Compound  Space group  Case  Theory  Remark  Result
TaHf4SSe9  #1  neutral vacant hafnium site (site 2 of 4), 30 atoms per supercell  r²SCAN  doubtful: the cell, or its vacuum, may be too small for this result  mean density of states in a window of roughly ±0.4 eV centred on E_F 0.105 states/eV per atom
Ga3Co4Mn  #47  neutral vacant gallium site (8-fold site), 32 atoms per supercell  GGA-PBEsol  -  mean density of states in a window of roughly ±0.4 eV centred on E_F 0.739 states/eV per atom; spin polarization ratio near the Fermi energy 24.42 %; total spin moment m_s of the cell 16.34 μ_B; max. atomic spin moment m_s 2.817 μ_B
WTaSSe3  #8  antimony incorporated on the selenium sublattice (site 1 of 6), 1 in every 12 substituted  rev-vdW-DF2  -  mean density of states in a window of roughly ±0.4 eV centred on E_F 0.329 states/eV per atom
InGaAl2Sb4  P-42m  Sn substituting for In, 1 in 6  SOGGA11  -  mean density of states in a window of roughly ±0.4 eV centred on E_F 0.421 states/eV per atom
Sc4S3  #65  bromine incorporated on the sulfur sublattice (site 1 of 2), 1 in every 12 substituted  HISS  -  mean density of states in a window of roughly ±0.4 eV centred on E_F 0.435 states/eV per atom
Al5Ni4Nb  #123  neutral vacant niobium site, 40 atoms per supercell  r²SCAN  -  mean density of states in a window of roughly ±0.4 eV centred on E_F 0.419 states/eV per atom
GaAg2Ba4  #166  cadmium incorporated on the silver sublattice, 1 in every 8 substituted  LDA  -  mean density of states in a window of roughly ±0.4 eV centred on E_F 0.775 states/eV per atom
IrCa6Sr2  #225  -  BLYP  -  mean density of states in a window of roughly ±0.4 eV centred on E_F 0.749 states/eV per atom
Pb3NiY5  #193  silver incorporated on the nickel sublattice, 1 in every 4 substituted  GGA-PBEsol  -  mean density of states in a window of roughly ±0.4 eV centred on E_F 0.754 states/eV per atom
MnTiSc2Si2  #115  iron incorporated on the manganese sublattice, 1 in every 4 substituted  GGA-PBEsol  -  mean density of states in a window of roughly ±0.4 eV centred on E_F 0.847 states/eV per atom; spin polarization ratio near the Fermi energy -4.41 %; total spin moment m_s of the cell 1.841 μ_B; max. atomic spin moment m_s 1.353 μ_B
SnIn2AgAuCu  #25  -  r²SCAN  -  mean density of states in a window of roughly ±0.4 eV centred on E_F 0.337 states/eV per atom; energy of mixing ΔE_mix (reference states: Au2AgIn2Sn and Cu2AgIn2Sn, both in space group P-4m2) 3.935 meV atom⁻¹
Ru5VTa2  #55  titanium incorporated on the vanadium sublattice, 1 in every 4 substituted  revTPSS  -  mean density of states in a window of roughly ±0.4 eV centred on E_F 0.561 states/eV per atom
Ti3N  R-3c  neutral Ti interstitial, 32-atom cell  rMS-RPBEl  -  mean density of states in a window of roughly ±0.4 eV centred on E_F 0.754 states/eV per atom
Pt3Ru3MoTa  #187  palladium incorporated on the platinum sublattice, 1 in every 9 substituted  r²SCAN  -  mean density of states in a window of roughly ±0.4 eV centred on E_F 0.596 states/eV per atom
ZnRu2La2  #12  -  r2SCAN+SOC  -  mean density of states in a window of roughly ±0.4 eV centred on E_F 0.677 states/eV per atom
PtHf4Se6Te4  #156  neutral vacant hafnium site (site 4 of 4), 45 atoms per supercell  rev-vdW-DF2  -  mean density of states in a window of roughly ±0.4 eV centred on E_F 0.202 states/eV per atom